Task: estimate the HSE result for interstitial O in cubic Y2O3 [Ia-3] (net spin 0 μB at charge +2 and 1 μB at charge +1).
Answer: ΔQ in the one-dimensional configuration coordinate diagram (+2/+1) 7.31 amu^½ Å and largest atomic displacement between the +2 and +1 charge states 1.17 angstrom

Task: estimate the HISS result for Ta on Ga's site in zinc-blende GaAs [F-43m] (net spin 1 μB at charge +1 and 2 μB at charge 0).
Answer: ΔQ in the one-dimensional configuration coordinate diagram (+1/0) 1.33 amu^½ Å and largest atomic displacement between the +1 and 0 charge states 0.04 angstrom

Q: What does HISS give for the C_Si-F_C complex in 4H-silicon carbide [P6_3mc] (hexagonal Si site plus cubic (k) C site, M(q = 0) = 1 μ_B, M(q = -1) = 0 μ_B)?
A: The ΔQ in the one-dimensional configuration coordinate diagram (0/-1) is 1.23 amu^½ Å and the largest atomic displacement between the 0 and -1 charge states is 0.25 angstrom.

Q: What does DD-r²SCAN give for the point defect W_i in alpha-aluminium oxide (total spin moment of 1 μB in the +5 charge state and 0 μB in the +4 charge state) (remark: one charge is never the lowest (negative U); the same atoms are lower as another defect; it has rearranged away from the named sites; an unsure charge correction)?
A: The ΔQ in the one-dimensional configuration coordinate diagram (+5/+4) is 4.81 amu^½ Å and the largest atomic displacement between the +5 and +4 charge states is 0.85 angstrom.

Task: estimate the HISS result for Ti on Ge's site in alpha-quartz GeO2 [P3121] (net spin 1 μB at charge +1 and 0 μB at charge 0) (remark: the same atoms are lower as another defect).
Answer: ΔQ in the one-dimensional configuration coordinate diagram (+1/0) 2.67 amu^½ Å and largest atomic displacement between the +1 and 0 charge states 0.19 angstrom

Task: estimate the HISS result for the Ge_Si-In_Si complex in silicon (total spin moment of 1 μB in the 0 charge state and 0 μB in the -1 charge state).
Answer: ΔQ in the one-dimensional configuration coordinate diagram (0/-1) 1.48 amu^½ Å and largest atomic displacement between the 0 and -1 charge states 0.09 angstrom

Task: estimate the HSE result for the C_Si-H_i complex in low quartz (silicon dioxide) (net magnetization 1 μB (q = 0), 0 μB (q = -1), metastable geometry for q = -1) (remark: it has rearranged away from the named sites; one charge is never the lowest (negative U)).
Answer: ΔQ in the one-dimensional configuration coordinate diagram (0/-1) 2.71 amu^½ Å and largest atomic displacement between the 0 and -1 charge states 0.47 angstrom

Q: What does DD-r²SCAN give for the F_O-V_Zn complex in zinc(II) oxide (total spin moment of 1 μB in the 0 charge state and 0 μB in the -1 charge state)?
A: The ΔQ in the one-dimensional configuration coordinate diagram (0/-1) is 2.65 amu^½ Å and the largest atomic displacement between the 0 and -1 charge states is 0.17 angstrom.

Task: estimate the HSE result for N on O's site in HfO2 [Pca21] (on the O site with 4 Hf neighbours at a mean 2.18 Å, net spin 0 μB at charge +7 and 1 μB at charge +6) (remark: it has rearranged away from the named sites; one charge is never the lowest (negative U); an unsure charge correction; a lower structure may be missing).
Answer: ΔQ in the one-dimensional configuration coordinate diagram (+7/+6) 7.58 amu^½ Å and largest atomic displacement between the +7 and +6 charge states 0.82 angstrom

Q: What does r²SCAN give for the Al_Ga-V_Ga complex in gallium(III) nitride (total spin moment of 1 μB in the -2 charge state and 0 μB in the -3 charge state)?
A: The ΔQ in the one-dimensional configuration coordinate diagram (-2/-3) is 1.38 amu^½ Å and the largest atomic displacement between the -2 and -3 charge states is 0.08 angstrom.

Q: What does r²SCAN give for the point defect Bi_La in hexagonal lanthanum(III) oxide [P-3m1] (total spin moment of 1 μB in the -1 charge state and 0 μB in the -2 charge state) (remark: one charge is never the lowest (negative U); the same atoms are lower as another defect)?
A: The ΔQ in the one-dimensional configuration coordinate diagram (-1/-2) is 4.66 amu^½ Å and the largest atomic displacement between the -1 and -2 charge states is 0.34 angstrom.

Task: estimate the r²SCAN result for As on O's site in monoclinic ZrO2 [P21/c] (on the O site with 3 Zr neighbours at a mean 2.09 Å, net spin 0 μB at charge +5 and 1 μB at charge +4, in a metastable form at charge +4) (remark: it has rearranged away from the named sites; one charge is never the lowest (negative U)).
Answer: ΔQ in the one-dimensional configuration coordinate diagram (+5/+4) 5.97 amu^½ Å and largest atomic displacement between the +5 and +4 charge states 0.50 angstrom

Task: estimate the DD-r²SCAN result for Si on Ga's site next to interstitial F in InGaZnO4 [P2/m] (with its cations ordered, net spin 1 μB at charge +1 and 0 μB at charge 0, in a metastable form at charge 0) (remark: the same atoms are lower as another defect).
Answer: ΔQ in the one-dimensional configuration coordinate diagram (+1/0) 7.68 amu^½ Å and largest atomic displacement between the +1 and 0 charge states 0.73 angstrom

Task: estimate the HISS result for the point defect Re_Mg in magnesia (total spin moment of 2 μB in the +1 charge state and 1 μB in the 0 charge state).
Answer: ΔQ in the one-dimensional configuration coordinate diagram (+1/0) 1.09 amu^½ Å and largest atomic displacement between the +1 and 0 charge states 0.10 angstrom

Q: What does HISS give for the point defect Se_C in cubic carbon [Fd-3m] (total spin moment of 0 μB in the +2 charge state and 1 μB in the +1 charge state)?
A: The ΔQ in the one-dimensional configuration coordinate diagram (+2/+1) is 1.58 amu^½ Å and the largest atomic displacement between the +2 and +1 charge states is 0.16 angstrom.

Q: What does HISS give for Se on O's site in bixbyite In2O3 [Ia-3] (net spin 1 μB at charge +3 and 0 μB at charge +2, in a metastable form at charge +2) (remark: it has rearranged away from the named sites; one charge is never the lowest (negative U))?
A: The ΔQ in the one-dimensional configuration coordinate diagram (+3/+2) is 5.52 amu^½ Å and the largest atomic displacement between the +3 and +2 charge states is 0.38 angstrom.